DFT results

Task: estimate the r2SCAN meta-GGA result for LiMg₄CoF₁₂ (#4).
Answer: density ρ 3.34 g/cm³, ΔE vs. competing phases 8 meV/atom and cohesive energy per atom 4.71 eV atom⁻¹